Simulation summary

clean (100) surface of TiN, reaction [C2H5S]* + Ru(EtCp)2 → EtCp* + [C2H5S]Ru(EtCp) (Ru(EtCp)2 = bis(ethylcyclopentadienyl)ruthenium) at a full inhibitor layer of ethanethiol (bound by EtSH → C2H5S* + ½ H2; 5.0 per nm²), 1.78 nm² cell, gas at 10 Pa
functional: transition-state theory on optB88-vdW//r²SCAN+rVV10
remark: not checked against measurements; a higher saddle may lie on the way; no saddle was found; the products lie above the transition state; with estimated vibrations
log10 of the fraction of impinging molecules that react at 250 °C: -34.4